Computed values

| crystal | space group | system | method | remark | result |
|---|---|---|---|---|---|
| 2×1-reconstructed Si(001) with all other surface sites terminated by Cl | - | reaction Si3H8(g) → SiH(SiH3)2* + H* (dissociative adsorption) at the two atoms of one dimer (bare Si and bare Si), computational cell spanning 2.36 nm^2 | r2SCAN+rVV10 | its k-points omit Γ, so the gap may be too wide | highest occupied level of the slab (before the step, relative to vacuum) -6.06 eV; lowest unoccupied level of the slab (before the step, relative to vacuum) -4.90 eV |
| the gas-phase reaction Hf(CH3O)(MeCp)2(CH3) + Si(NH2)4 → Hf(NHSi(NH2)3)(CH3O)(MeCp)2 + CH4 | - | second reactant: a molecular model of an amino group; surface modeled: silicon nitride | ωB97X-D3(BJ) | - | Hf-N distance (new bond in the first product) 2.09 Å; Hf-N Mayer bond order (new bond in the first product) 1.02; Hirshfeld charge on the Hf in the first product 0.60 e; H-C distance (new bond in the second product) 1.10 Å; H-C Mayer bond order (new bond in the second product) 1.00 |
| SrCu4As2 | R-3m | r2SCAN structure | r2SCAN+SOC | - | product ρλ of resistivity and mean free path (constant mean free path, along a) 29.8 ×10⁻¹⁶ Ω m²; product ρλ of resistivity and mean free path (constant mean free path, along c) 38.3 ×10⁻¹⁶ Ω m²; product ρλ of resistivity and mean free path (constant mean free path, from the conductivity's mean over directions) 32.2 ×10⁻¹⁶ Ω m² |
| surface reaction hfac(ads) → CF2C(O)CHC(CF3)O(ads) + F(ads) on Ru(0001) | - | hfac: hexafluoroacetylacetonate | harmonic transition-state theory on optB88-vdW//rev-vdW-DF2 | the same calculation in rev-vdW-DF2 missed its lab check on barriers | log10 of the forward rate constant in s⁻¹ (200 °C) 6.5; log10 of the forward rate constant in s⁻¹ (300 °C) 7.6; log10 of the forward rate constant in s⁻¹ (400 °C) 8.5; log10 of the backward rate constant in s⁻¹ (300 °C, per site at unit coverages) 1.8 |
| reaction Ir(C2H4)2(Cp)* + O* → Ir(cyclo[CCHCHCHCH])(C2H4)2* + OH* on Ir(111) | - | - | harmonic transition-state theory on r2SCAN+rVV10//rev-vdW-DF2 | the same calculation in rev-vdW-DF2 missed its lab check on barriers; a lower path, on which other bonds change too, may exist | log10 of the forward rate constant in s⁻¹ (200 °C, per site at unit coverages) 6.1; log10 of the forward rate constant in s⁻¹ (300 °C, per site at unit coverages) 7.3; log10 of the forward rate constant in s⁻¹ (400 °C, per site at unit coverages) 8.2; log10 of the backward rate constant in s⁻¹ (300 °C, per site at unit coverages) -15.9 |
| InGaZnO4 | P2/m, No. 10 | substitutional chromium on the gallium site, Ga and Zn ordered in rows, charge +2, spin 1/2, about Cs symmetry, nucleus: O with 1 Cr at 1.76 Å, 1 Ga at 2.02 Å and 1 Zn at 2.12 Å, 1.76 Å from the atom with the most spin, mean of 2 alike | HSE06 | - | principal ¹⁷O hyperfine value (smallest in size) 6.57 MHz; principal ¹⁷O hyperfine value (middle in size) 10.7 MHz; principal ¹⁷O hyperfine value (largest in size) -25.3 MHz; core-polarization part of the isotropic ¹⁷O hyperfine coupling 2.88 MHz |
| Al2O3 | R-3c, No. 167 | mode I cleavage on (10-11), corundum-type, cut across the 0.44 Å interlayer gap, O/O terminations | HSE06 on r2SCAN geometries | not checked against measurements | relaxed work of separation (both faces together, in the 1×1 cell) 4.54 J/m² |
| gas-phase reaction TaI5 → TaI4 + I | - | - | ωB97M(2)//PBE0-D3(BJ) | not checked against measurements | reaction enthalpy at 298 K 187.3 kJ/mol |
| MoOCl4 on tetragonal MoSi2(112) with Si termination | - | - | detailed balance with unit sticking on r2SCAN+rVV10//rev-vdW-DF2 | the same calculation in rev-vdW-DF2 missed its lab check on binding energies; the surface itself rearranges | log10 of the desorption rate constant in s⁻¹ (200 °C) -16.9; log10 of the desorption rate constant in s⁻¹ (300 °C) -11.0; log10 of the desorption rate constant in s⁻¹ (400 °C) -6.9 |
| Pca2_1 HfO2 (111) slab in vacuum (5 cation layers) | - | polar direction c, 45 Å² surface cell with 1 F⁻ attached to the positive face and 1 O exchanged for F on the negative face | r2SCAN+rVV10 | not checked against measurements | mean cation Bader charge in cation layer 1 (counted from the polarization's positive face) 2.65 e; mean cation Bader charge in cation layer 2 (counted from the polarization's positive face) 2.66 e; mean cation Bader charge in cation layer 3 (counted from the polarization's positive face) 2.66 e; mean cation Bader charge in cation layer 4 (counted from the polarization's positive face) 2.67 e; mean cation Bader charge in cation layer 5 (counted from the polarization's positive face) 2.65 e |
| extra Al atom in porous OSG (SiCOH) with CH3:Si = 2:3 | - | q = 0 e, averaged over the simulation cells | r2SCAN | the glass is a bond-switching model | Bader charge of Al (at the start of migration) 2.05 e; net spin moment (at the start of migration) 1 μB; distance from Al to its nearest atom (at the start of migration) 1.68 Å; strain energy of the glass (at the start of migration) 8.53 eV |
| formation of Mo(NH)* and I* from Mo(NH)I* on the Mo/N-terminated β-Mo2N(001) slab | - | - | harmonic transition-state theory on optB88-vdW//rev-vdW-DF2 | the same calculation in rev-vdW-DF2 missed its lab check on barriers; the program warned about an electronic state | log10 of the forward rate constant in s⁻¹ (200 °C) 8.3; log10 of the forward rate constant in s⁻¹ (300 °C) 9.0; log10 of the forward rate constant in s⁻¹ (400 °C) 9.6; log10 of the backward rate constant in s⁻¹ (300 °C, per site at unit coverages) 11.2 |